Simulation summary

compound	space group	system	functional	remark	result
monoclinic C6H6MnN4S2	P2_1/c	-	DFT-HSE06	-	calculated layer band gap 4.44 eV
Ni3Si0.25Fe0.75	Pm-3m	randomly mixed alloy	DFT-r2SCAN	-	mixing energy 14.3 meV/atom; interaction parameter 0.305 eV per shared site; net spin moment 1.06 μB/atom; density 8.68 g/cm³; volume above Vegard's law 0.2 %
hexagonal FeNbB	P-62m	(11-21)-oriented surface, 2 B termination above 2 Nb	DFT-r2SCAN	-	work function 4.40 eV
cubic In2Ca3Si3O12	Ia-3d	Dy replacing Ca	r2SCAN with HSE06 band edges	further charges may be stable	unpaired electrons outside 4f shells (charge +1) 0.00; unpaired electrons outside 4f shells (charge 0) 1